First-principles data

Formula	Space group	System	Method	Remark	Result	expt.
ScNbZr$_{6}$	P-6m2	-	PET-OMat-S (machine-learned potential)	-	E$_{form}$ 0.1 eV/atom	-
CaCdPH	P6$_{3}$mc	(0001)-plane biaxial strain: -2%	PET-OMat-S (machine-learned potential)	-	atomic volume 19 Å3/atom	-
Al$_{2}$SbAsS$_{6}$Se$_{2}$	P1	-	DFT (PBEsol)	-	E$_{form}$ -0.4 eV/atom	-
Fe3Ge2	R-3m	spins up-up-down	DFT-LDA	-	magnetic moment per atom 0.0 μB/atom	Fe1.5Ge (alloy, Ni2In type, P63/mmc): saturation moment per atom = 0.84 μB
Ni2Ge	P63/mmc	-	vdW-DF-C09	doubtful: it includes the strain energy of another functional's geometry	E$_{form}$ -0.3 eV/atom	Ni2Ge (Pnma): formation enthalpy = -26.3 kcal/mol, or -0.38 eV/atom (298 K)
Ni$_{5}$Co$_{2}$SiGe$_{3}$	P3m1	+5.4% [1-100]/[11-20] shear strain	optB88-vdW	-	electronic density of states near the Fermi level (within about 0.4 eV) 0.673 states/eV per atom	-
Ta2TiVO8	Cmmm	-	r2SCAN meta-GGA	-	E$_{form}$ -3.0 eV/atom	-
UNi$_{5}$	F-43m	(001)-plane biaxial strain: +1%	GAM	-	strain energy 1.479 meV/atom; average in-plane stress (σ$_{xx}$ + σ$_{yy}$)/2 (tensile > 0) 2.413 GPa	-
Zr$_{5}$Ni$_{4}$Al	P4/m	uniaxial [110] strain of -0.8%	DFT (PBEsol)	-	atomic volume 17 Å3/atom	-
TiCo$_{3}$Al$_{2}$	P4/mmm	-	r2SCAN meta-GGA	doubtful	E$_{form}$ -0.5 eV/atom	-
Nb$_{2}$MnAu$_{9}$	P4/mmm	-	PET-OMat-S (machine-learned potential)	-	atomic volume 18 Å3/atom	-
C8H20AsLiO4	C2/c	at 6 GPa	rVV10	-	lowest q = 0 optical phonon frequency ν$_{opt}$ (minus sign if imaginary) 43.46 1/cm	-
Mg3Sn4GeO8	Pm	-	rev-vdW-DF2	doubtful	harmonic average of the effective mass of holes over crystal directions 1.509 mₑ	-
CuNbO$_{3}$	P2$_{1}$/c	(100)-plane biaxial strain: +0.8%	HSE06 hybrid DFT	-	computed E$_{g}$ 1.8 eV	unstrained CuNbO3 (monoclinic, C2/m): band gap = 2.0 eV
Si4H8N2S2	C2/c	-	HSE06+BSE	-	electron–hole binding energy of the lowest direct excitonic state 1.191 eV; excitation energy of the lowest-lying bright excitonic state 3.531 eV; refractive index at 589 nm including excitonic effects 1.977	-
SOCl2	P21/c	at 1 GPa	DD-PBE0	-	computed E$_{g}$ 5.8 eV	-
TlCuCdS$_{2}$	P2/c	-	DFT (PBEsol)	doubtful	electron effective mass 0.39 mₑ	-
Fe$_{3}$Ir$_{8}$	C2/m	-	DFT (PBEsol)	-	bulk modulus K 298 GPa	-
V3Cr2Al	P4/mmm	-	DFT (PBEsol)	-	E$_{form}$ -0.1 eV/atom	-
Ti$_{2}$HgBr$_{4}$	C2/m	-	HSE12s	-	computed E$_{g}$ 0.5 eV	-
InFeIr$_{2}$	Fm-3m	-	PET-OMat-S (machine-learned potential)	-	lowest q = 0 optical phonon frequency ν$_{opt}$ (minus sign if imaginary) 120.3 1/cm	-
Mg$_{4}$CuGa	I422	-	vdW-DF-cx	-	E$_{form}$ -0.1 eV/atom	-
KBiZr$_{2}$O$_{6}$	R3	-	HSE06 hybrid DFT	-	bulk modulus K 92 GPa	-
CaNb$_{2}$S$_{6}$	C2/m	-	DFT (PBEsol)	doubtful	ε$_{s}$ 27	-